PBEsol on HSE06 geometries gives a v(O)-v(Mg) pair in B1 MgO (charge -1, spin 1/2, about C4v symmetry, nucleus: Mg with 5 O at 2.02 to 2.14 Å, 3.12 Å from the atom with the most spin, mean of 4 alike) a CQ(²⁵Mg) of 7.37 MHz and a Voronoi spin population of the atom of 0.136 electrons.